Calculated properties

We ran r2SCAN on InW3O9 [Cm] (no spin) and found that its calculated density is 7.42 g/cm3, its cohesive energy of the solid is 6.16 eV per atom and its DOS at the Fermi level is 0.112 per eV per atom.
We ran r2SCAN+rVV10 on In4Mg3Te9 [C2] and found that its calculated density is 4.99 g/cm3, its E_compound − E_competing phases is 13 meV/atom and its cohesive energy of the solid is 3.06 eV per atom.
We ran r2SCAN on BiCu5Y2 [Imm2] and found that its calculated density is 7.78 g/cm3, its E_compound − E_competing phases is 213 meV/atom, its cohesive energy of the solid is 3.96 eV per atom and its DOS at the Fermi level is 0.54 per eV per atom.
We ran r2SCAN on HgZnF4 [I41/a] and found that its calculated density is 7.25 g/cm3, its E_compound − E_competing phases is 30 meV/atom and its cohesive energy of the solid is 2.95 eV per atom.
We ran r2SCAN+rVV10 on CmSBr [Pmmn] and found that its calculated density is 6.59 g/cm3, its E_compound − E_competing phases is 49 meV/atom and its cohesive energy of the solid is 5.05 eV per atom.
We ran r2SCAN on InTa3N6 [C2/m] and found that its calculated density is 9.18 g/cm3, its E_compound − E_competing phases is 57 meV/atom and its cohesive energy of the solid is 6.48 eV per atom.
We ran r2SCAN on Li2TaO3 [I4/mmm] and found that its calculated density is 7.14 g/cm3, its E_compound − E_competing phases is 210 meV/atom, its cohesive energy of the solid is 5.73 eV per atom and its DOS at the Fermi level is 0.11 per eV per atom.
When Au4Cu22Pt [F-43m] is calculated with r2SCAN, the calculated density is 11.57 g/cm3, the E_compound − E_competing phases is 37 meV/atom, the cohesive energy of the solid is 3.91 eV per atom and the DOS at the Fermi level is 0.33 per eV per atom.
When La3Ca2Ge5 [C222_1] is calculated with PBEsol, the calculated density is 5.55 g/cm3 and the DOS at the Fermi level is 0.38 per eV per atom.
When FeVHfC [P4mm] is calculated with r2SCAN, the calculated density is 9.45 g/cm3, the cohesive energy of the solid is 6.29 eV per atom and the DOS at the Fermi level is 0.481 per eV per atom.
We ran r2SCAN+U on CoGaO3 [C2/m] (no spin) and found that its calculated density is 6.02 g/cm3.
When WSb2Se5 [P21/c] is calculated with r2SCAN+rVV10, the calculated density is 6.70 g/cm3, the E_compound − E_competing phases is 46 meV/atom and the cohesive energy of the solid is 3.80 eV per atom.
We ran r2SCAN+rVV10 on Au2CaSrAs2 [P-3m1] and found that its calculated density is 8.04 g/cm3, its E_compound − E_competing phases is -2 meV/atom, its cohesive energy of the solid is 4.00 eV per atom and its DOS at the Fermi level is 0.03 per eV per atom.
We ran r2SCAN on FeWB [Pnma] (no spin) and found that its calculated density is 13.63 g/cm3, its cohesive energy of the solid is 6.47 eV per atom and its DOS at the Fermi level is 0.929 per eV per atom.
We ran r2SCAN+rVV10 on IrI2Br2 [I4_122] and found that its calculated density is 6.44 g/cm3, its E_compound − E_competing phases is 49 meV/atom and its cohesive energy of the solid is 2.90 eV per atom.
When AlYSr2O5 [Pnma] is calculated with r2SCAN, the calculated density is 4.54 g/cm3, the E_compound − E_competing phases is 44 meV/atom and the cohesive energy of the solid is 6.17 eV per atom.
When In5Tl6AuCs8 [R-3c] is calculated with r2SCAN+rVV10, the calculated density is 5.96 g/cm3, the E_compound − E_competing phases is -6 meV/atom and the cohesive energy of the solid is 2.15 eV per atom.
When Ir2O3F [P2/m] is calculated with r2SCAN, the calculated density is 10.21 g/cm3, the E_compound − E_competing phases is 86 meV/atom, the cohesive energy of the solid is 4.91 eV per atom and the DOS at the Fermi level is 0.33 per eV per atom.
When norbergite-type Fe3BO6 is calculated with r2SCAN+U, the calculated density is 4.74 g/cm3 and the E_compound − E_competing phases is 3 meV/atom.
We ran rev-vdW-DF2 on α-As2Te3 [C2/m] and found that its calculated density is 6.13 g/cm3 and its E_compound − E_competing phases is -10 meV/atom. Experiment gives As2Te3 (C2/m) a density of 6.25 g/cm³ (monoclinic).
We ran r2SCAN+rVV10 on ZrIr4S8 [P-3m1] and found that its calculated density is 7.71 g/cm3 and its cohesive energy of the solid is 5.37 eV per atom.
We ran r2SCAN on TaGdB4 [P6/mmm] and found that its calculated density is 10.09 g/cm3, its E_compound − E_competing phases is -30 meV/atom, its cohesive energy of the solid is 6.87 eV per atom and its DOS at the Fermi level is 0.13 per eV per atom.
When Mo4YN5 [Pbcm] is calculated with r2SCAN, the calculated density is 7.44 g/cm3, the E_compound − E_competing phases is -3 meV/atom, the cohesive energy of the solid is 5.91 eV per atom and the DOS at the Fermi level is 0.21 per eV per atom.
We ran r2SCAN on Mn2CsSbBr2 [Cm] and found that its calculated density is 4.56 g/cm3, its E_compound − E_competing phases is 79 meV/atom, its cohesive energy of the solid is 3.08 eV per atom and its DOS at the Fermi level is 0.13 per eV per atom.
We ran r2SCAN on Hg2AgPu5 [Cmcm] and found that its calculated density is 13.09 g/cm3, its E_compound − E_competing phases is 29 meV/atom, its cohesive energy of the solid is 2.69 eV per atom and its DOS at the Fermi level is 1.29 per eV per atom.
We ran r2SCAN on CoNi2Ge2 [Cmcm] and found that its calculated density is 8.74 g/cm3, its E_compound − E_competing phases is 60 meV/atom, its cohesive energy of the solid is 4.51 eV per atom and its DOS at the Fermi level is 0.28 per eV per atom.
When V3MnO [P4/mmm] is calculated with r2SCAN, the calculated density is 5.83 g/cm3, the E_compound − E_competing phases is 203 meV/atom, the cohesive energy of the solid is 4.82 eV per atom and the DOS at the Fermi level is 0.69 per eV per atom.
When CuY3O5 [C2/m] is calculated with r2SCAN, the calculated density is 5.18 g/cm3, the E_compound − E_competing phases is 69 meV/atom and the cohesive energy of the solid is 6.63 eV per atom.
When TiSi [Pnma] (no spin) is calculated with r2SCAN, the calculated density is 4.19 g/cm3, the cohesive energy of the solid is 5.27 eV per atom and the DOS at the Fermi level is 0.767 per eV per atom. Measurements on TiSi (orthorhombic, Pnma) find a density of 4.34 g/cm³ (printed as specific gravity).
We ran r2SCAN+rVV10 on Cu2ZnSnO4 [Cmcm] and found that its calculated density is 6.44 g/cm3, its cohesive energy of the solid is 4.37 eV per atom and its DOS at the Fermi level is 0.027 per eV per atom.
When WTaLiN4 [Pmn2_1] is calculated with r2SCAN, the calculated density is 7.83 g/cm3 and the cohesive energy of the solid is 6.07 eV per atom.
When CoBaTe3 [P2_1/c] is calculated with r2SCAN, the calculated density is 6.09 g/cm3, the E_compound − E_competing phases is 42 meV/atom, the cohesive energy of the solid is 3.62 eV per atom and the DOS at the Fermi level is 0.32 per eV per atom.